Ca3ZnO4 (calcium zinc oxide) in Pm-3m, #221 by PBE (remark: without LO-TO splitting) → top zone-centre optical mode 395 1/cm